DFT results

Q: What does DFT-r2SCAN give for a recoiling Al atom in Al2O3 (corundum structure, bonded to 6 O, 190-atom cell at 0 K, kicked about 3° off [0001], 46° from pointing at a bonded neighbour, on a line that passes 0.1 Å from the Al atom 2.6 Å ahead, one trajectory after a recoil of 27.1 eV) (remark: not checked against measurements)?
A: The total formation energy of the relaxed residual defects is 2.30 eV.